Task: estimate the r²SCAN result for the trigonal Nb2CuCS2 (11-20) surface (P3m1, No. 156) (10.0 Å film).
Answer: WF 4.46 eV

Task: estimate the vdW-DF3-opt2 result for a (001)-oriented surface of monoclinic Ti3CuAl2 intermetallic (P2/m, No. 10) (6.8 Å film).
Answer: WF 4.42 eV